First-principles data

Formula; Space group; System; Method; Remark; Local moment on the Mg atom (charge +1, in its PAW sphere) [μB]; Local moment on the Mg atom (charge -1, in its PAW sphere) [μB]
WO3 (tungsten trioxide); No. 14; magnesium-for-tungsten substitution (Mg_W); r2SCAN meta-GGA; this charge state isn't settled; 0.00; 0.00